[scalar-relativistic CCSD(T)] N + Ag system (two neutral atoms in free space), lowest electronic state found, relative to the separate atoms (remark: not checked against measurements): interaction potential at an internuclear distance of 0.15 Å = 10783.1 eV, interaction potential at an internuclear distance of 0.2 Å = 6313.1 eV, interaction potential at an internuclear distance of 0.25 Å = 3941.0 eV, interaction potential at an internuclear distance of 0.3 Å = 2572.9 eV, interaction potential at an internuclear distance of 0.35 Å = 1756.6 eV, interaction potential at an internuclear distance of 0.4 Å = 1250.0 eV
[LDA on r2SCAN+rVV10 geometries] freestanding (211)-oriented antipolar Pbca HfO₂ thin film with a thickness of 5 cation layers, indexed on a 10.0 × 5.2 × 5.0 Å cell, with 8 H2O taken up on each face per 89 Å² cell (remark: not checked against measurements; some molecules are loosely bound and turn easily; sensitive to the arrangement of H): absolute vacuum-level difference between the two surfaces = 0.01 eV